Simulation summary

Crystal, Symmetry, Case, observed, Functional, Remark, Result
Cs4V2S5, Cm, -, -, DFT (PBE), doubtful, average DOS within approximately ±0.4 eV of the Fermi level 0.352 states/eV per atom; degree of spin polarisation around EF 97.83 %
ReMn2Cu3Al6, "C2/m, no. 12", "ε_[001] = +3%, uniaxial", -, DFT (PBE), -, average DOS within approximately ±0.4 eV of the Fermi level 0.461 states/eV per atom; degree of spin polarisation around EF -16.87 %; largest on-site spin moment 2.548 μB; E_strain 2.969 meV atom⁻¹; uniaxial stress (tension positive) 2.413 GPa
Ti2Sn2S5Se3, "Pm, no. 6", -, -, DFT-LDA, -, average DOS within approximately ±0.4 eV of the Fermi level 0.310 states/eV per atom
CuSeS, "Pca21, no. 29", (001)-plane biaxial strain: +2%, -, WC, -, average DOS within approximately ±0.4 eV of the Fermi level 0.576 states/eV per atom; E_strain 6.171 meV atom⁻¹; direction-averaged in-plane stress σip (positive for tension) 2.606 GPa
Fe2Co6NiSi3, "I4/mmm, no. 139", "ε_[100] = +2%, uniaxial", -, WC, -, average DOS within approximately ±0.4 eV of the Fermi level 0.877 states/eV per atom; degree of spin polarisation around EF -43.46 %; largest on-site spin moment 2.669 μB
Sc2Pt8GaSb, "R3m, no. 160", -, -, DFT (PBE), -, average DOS within approximately ±0.4 eV of the Fermi level 0.463 states/eV per atom
Ru4IrCu3Al6, Amm2, "+1.5% biaxial strain in the (001) plane, other dimensions held", -, DFT (PBEsol), -, average DOS within approximately ±0.4 eV of the Fermi level 0.521 states/eV per atom; E_strain 8.287 meV atom⁻¹; direction-averaged in-plane stress σip (positive for tension) 6.500 GPa
TiVO4, P-421m, -, -, DFT (PBE), -, average DOS within approximately ±0.4 eV of the Fermi level 0.372 states/eV per atom; degree of spin polarisation around EF 92.13 %; largest on-site spin moment 1.073 μB
TaWO4, "P-421m, no. 113", -, -, DFT (PBE), -, average DOS within approximately ±0.4 eV of the Fermi level 0.372 states/eV per atom
SnPt3Se8, "C2/m, no. 12", "biaxially strained by +2% in the (100) plane, cell otherwise fixed", -, GFN1-xTB (tight binding), -, average DOS within approximately ±0.4 eV of the Fermi level 0.327 states/eV per atom
TaNb3O8, "C2/m, no. 12", -, -, revPBE, -, average DOS within approximately ±0.4 eV of the Fermi level 0.469 states/eV per atom
Hf5NbN6, C2/m, -, -, LAK, -, average DOS within approximately ±0.4 eV of the Fermi level 0.262 states/eV per atom
FeTe, "Cmcm, no. 63", -, FeTe (P4/nmm): ordered moment 2 μB (for Fe), r2SCAN meta-GGA, not the ground state, average DOS within approximately ±0.4 eV of the Fermi level 0.749 states/eV per atom; largest on-site spin moment 2.391 μB
Ba2AuInCl8, "P4mm, no. 99", under an applied pressure of 1 GPa, -, PBE+D3(BJ), doubtful, average DOS within approximately ±0.4 eV of the Fermi level 0.129 states/eV per atom
Ru4Pt2NiAl7, "P4mm, no. 99", "ε_[110] = -1.2%, uniaxial", -, DFT (PBEsol), -, average DOS within approximately ±0.4 eV of the Fermi level 0.448 states/eV per atom; E_strain 1.812 meV atom⁻¹; uniaxial stress (tension positive) -3.638 GPa
HfCrSb2, "P-3m1, no. 164", (0001)-plane biaxial strain: -1%, -, rSCAN, -, average DOS within approximately ±0.4 eV of the Fermi level 0.467 states/eV per atom; largest on-site spin moment 3.288 μB
MoTeO6, "Pmn21, no. 31", -, -, DFT (PBE), doubtful, average DOS within approximately ±0.4 eV of the Fermi level 0.189 states/eV per atom
σ-Ta2Al, P42/mnm, at 7.5 GPa, -, revTPSS, -, average DOS within approximately ±0.4 eV of the Fermi level 0.606 states/eV per atom
In2Al4N5Sb, "P3m1, no. 156", -, -, DFT-LDA, -, average DOS within approximately ±0.4 eV of the Fermi level 0.116 states/eV per atom
Mo4S5SeTe2, "P3m1, no. 156", under an applied pressure of 3 GPa, -, PBE+D3(BJ), doubtful, average DOS within approximately ±0.4 eV of the Fermi level 0.116 states/eV per atom
Si6C5Ge, P3m1, at 4.5 GPa, -, rev-vdW-DF2, -, average DOS within approximately ±0.4 eV of the Fermi level 0.139 states/eV per atom
VSn3S7Te, R3m, -, -, DFT (PBE), -, average DOS within approximately ±0.4 eV of the Fermi level 0.469 states/eV per atom; degree of spin polarisation around EF 41.94 %; largest on-site spin moment 0.992 μB
Hf5N5O2, "C2/m, no. 12", -, -, WC, -, average DOS within approximately ±0.4 eV of the Fermi level 0.111 states/eV per atom
In2B4Sb3P3, "Amm2, no. 38", -, -, DFT-LDA, -, average DOS within approximately ±0.4 eV of the Fermi level 0.376 states/eV per atom